DFT results

r2SCAN predicts that Ag8Cu (0001) in R-3 (20.8-Å-thick slab) has a density of states N(E) averaged over approximately EF ± 0.2 eV of 0.268 states/eV per atom.
r2SCAN gives Li2EuGeS4 (100) in I-42m (13.0-Å-thick slab) a valence band maximum below the vacuum level of 4.5 eV.
PBEsol predicts that a La_Y center in MgYCu2 in Fm-3m (1 out of 8) has a density of states N(E) averaged over approximately EF ± 0.4 eV of 0.643 states/eV per atom.
PBEsol gives ordered InTe0.5S0.5 in Pmn2_1 (remark: doubtful: the cell and its end members may not have kept one structure) an enthalpy of mixing ΔH_mix from the Pnnm end members InS and InTe of 45.43 meV/atom.
r2SCAN gives an Au_Ti center in cubic strontium titanium oxide (dopant: Au, 25%) (remark: doubtful) a ΔV/V (per-atom volumes) of 2.885 %.
PBEsol predicts that In substituting for Ti in B11 TiAg in P4/nmm (1 in 16) has an energy of substitution of 0.2 eV.
r2SCAN gives ordered AlP0.8Sb0.2 in I-4 (remark: doubtful) a conduction-band effective mass of 0.32 m_0.
GAM gives a Pb_Tl center in Sr2TlSbO6 in R-3 (1 out of 4) a theoretical energy separation between the highest filled and lowest empty states of 0.000 eV.
LDA gives Au3InAl (010) in P2_1/m (6.4-Å-thick slab) (remark: doubtful: it includes the strain energy of another functional's geometry) a surface energy σ of 1.2 J/m².
SCAN+rVV10 gives KCrS2 (potassium chromium disulfide) in P-3m1 (remark: doubtful: it includes the strain energy of another functional's geometry) a ΔEf of -1.3 eV/atom.
r2SCAN gives a neutral V_Zn center in ZnCo2O4 (zinc cobaltite) in Fd-3m (vs. pure elements, 28 atoms/cell) a ΔEf of 4.6 eV.
HISS predicts that the (010) surface of Sc2Se3 in Fddd (8.0 Å film) has a theoretical band-gap energy of 2.2 eV. Measurements on bulk Sc2Se3 (Fddd) find a band gap of 2.13 eV.